First-principles data

## rock salt GaN with Zn on 4.17% of the cation sites and O on 4.17% of the anion sites, stress-free, one quasi-random Ga46Zn2N46O2 cell
LDA results
remark: the same calculation in r2SCAN+rVV10 missed its lab check
energy relative to the wurtzite phase: 839.1 meV per formula unit